According to r²SCAN, RbKNa2Li12Si4O16 in I4/m has an electron mass (in the ab plane) of 0.54 m_e and an electron mass (along c) of 0.57 m_e.
According to r²SCAN, CuCdAsO₅H in Pnma, #62 has a gap slope with pressure of -28.8 meV/GPa, a theoretical gap slope with log volume of 2.82 eV, a theoretical least direct gap slope with log volume of 2.82 eV, a log moment slope with log volume of 0.10 and a hydrostatic bulk modulus of 98.1 GPa.